Computed values

DFT (PBEsol) run on YScAu2Ga2 [P-3m1, trigonal] finished: near-Fermi-level density of states (DOS, window half-width ≈ 0.2 eV) = 0.440 states/eV per atom, G_VRH = 57.01 GPa, aggregate Young's modulus Y (VRH) = 145.1 GPa, elastic constant C11 = 230.9 GPa, elastic constant C12 = 97.37 GPa, elastic constant C13 = 52.83 GPa
DFT-LDA run on L10 NiFe [P4/mmm], -3% uniaxial strain along [100] finished: near-Fermi-level density of states (DOS, window half-width ≈ 0.2 eV) = 0.905 states/eV per atom, mean magnitude of the group velocity on the Fermi surface = 3.398 10⁵ m/s, spin polarisation of the electronic states near the Fermi level = 3.79 %, highest spin magnetic moment among all atomic sites = 2.188 Bohr magnetons, applied uniaxial stress (σ > 0 for tension) = -12.49 GPa [experimental value: unstrained Fe0.5Ni0.5 (alloy, Fm-3m): ordered moment 2.54 μB (single crystal, for Fe, 300 K, disordered, neutron scattering)]